DFT results

formula & space group & system & method & volume [Å³ per atom] \\
\hline
GaInN2 & Pmc21 & Pm order with 67% unlike pairs & DFT (LDA) & 13.0 \\